Computed values

Ag2MnGeS4 in I-4 by HSE06 → theoretical widest band gap in the vicinity of the Fermi level 2.320 eV, theoretical HOMO-LUMO gap 2.320 eV, maximum atom-resolved spin moment 4.416 μ_B
chalcopyrite P2SiZn, Bi dopant on a Si site, site fraction 1/8 by PBEsol → theoretical widest band gap in the vicinity of the Fermi level 0.375 eV, theoretical HOMO-LUMO gap 0.000 eV; vs observed: undoped P2SiZn (chalcopyrite, I-42d): band gap 2.1 eV